DFT results

r2SCAN+rVV10 predicts that initially unpassivated molybdenum (100) surface with fluorine adsorbed to an areal density of 15.2 atoms/nm² (A = 0.79 nm² per surface cell) (remark: from a provisional projection; r2SCAN+rVV10's magnetism here may be an artefact) has a baseline mean ICOHP per surviving Mo–Mo back bond, prior to modification, surface Mo that goes on to bond 3 added F of -2.18 eV and a bond-averaged ICOHP for intact back bonds from surface Mo with 3 added F to neighboring Mo, after modification of -1.65 eV.

r2SCAN+rVV10 gives monolayer MoS2 + 1.4 F/nm² adsorbed (A = 1.40 nm² per surface cell) (remark: from a provisional projection) a mean ICOHP of the intact S–Mo back bonds before modification, for surface S bonded to 2 F of the added atoms of -3.46 eV and an ICOHP_avg,after of retained S–Mo back bonds for surface S coordinated by 2 added F of -3.31 eV.

r2SCAN+rVV10 predicts that initially bare α-MoO3(010), after adsorbing 5.4 HF per nm² (1.29 nm² cell) (remark: a rebuilt layer, which a real surface needn't reach; from a provisional projection; the slab may be too thin) has a mean ICOHP of the intact O–Mo back bonds before modification, for surface O bonded to 1 H of the added atoms of -7.19 eV and an ICOHP_avg,after of retained O–Mo back bonds for surface O coordinated by 1 added H of -6.03 eV.